Crystal  Space group  Method  Result
Ba2Sr6MnTi7O22  Cmm2, #35  r²SCAN+U  average volume per atom 13 A^3/atom
La3P2Te  P-3m1, #164  r²SCAN+rVV10  average volume per atom 30 A^3/atom
Sr2NiGa2  C2/m, #12  r²SCAN  nearest-neighbour bond length d(Ni–Ga) 2.43 Å; nearest-neighbour bond length d(Sr–Ga) 3.19 Å
Ba2HI2F  P-4m2  HSE  calculated smallest direct gap 4.53 eV; calculated band gap in the presence of spin-orbit coupling 4.35 eV; calculated direct band gap with SOC 4.37 eV
Ba2Ge3  Cmcm, #63  r²SCAN  ρ_calc 5.44 g/cm³
Y3Ru2Zn4  C2/m  r²SCAN  elastic constant C11 121 GPa; elastic constant C12 77.1 GPa; elastic constant C13 61.0 GPa; elastic constant C22 156 GPa; elastic constant C23 55.5 GPa; elastic constant C33 149 GPa
BaZn2In  R3m, #160  r²SCAN  resistivity–mean free path product along the worst axis 30.9 ×10⁻¹⁶ Ω m²
La3ScIn4  P4/mmm, #123  r²SCAN  ε_2 at 0.5 eV excluding the intraband (Drude) term 58; ε_2 at 0.75 eV excluding the intraband (Drude) term 49; ε_2 at 1 eV excluding the intraband (Drude) term 39; ε_2 at 1.25 eV excluding the intraband (Drude) term 33; ε_2 at 1.5 eV excluding the intraband (Drude) term 28; ε_2 at 2 eV excluding the intraband (Drude) term 21